Q: What does HSE06 ΔSCF on r²SCAN+rVV10 geometries give for a surface Zr atom (bonded to 6 O, and to S of the adsorbate; 1.8 Å below the adsorbate-free surface's top heavy atom; one of 2 alike) beside reacted H2S (split into SH (on Zr) and H (on O)) on hydroxylated monoclinic ZrO2(-111), with 4.5 bridging OH per nm² (coverage 0.75 per nm²) (remark: its lab check passed, but had no case like this; its calibration, in a metal, may not carry over; other products may be lower; less sure for a transition metal in a compound)?
A: The Zr 3d5/2 binding energy (referenced to the vacuum level of the adsorbate-free surface, calibrated to one measured line) is 186.10 eV.

Task: estimate the r²SCAN ΔSCF on r²SCAN+rVV10 geometries result for a Zr atom (in C6H18N3Zr; bonded to 3 N, and to 2 O of the surface) of the adsorbed product of the step O-H* + Zr(NMe2)4 → O-Zr(NMe2)3* + HNMe2 on α-cristobalite SiO2(101) with 4.9 single silanols per nm² (coverage 0.61 per nm²) (remark: its lab check passed, but had no case like this; its calibration, in a metal, may not carry over; the product may have lower forms; less sure for a transition metal in a compound).
Answer: Zr 3d5/2 binding energy (referenced to the vacuum level of the adsorbate-free surface, calibrated to one measured line) 186.16 eV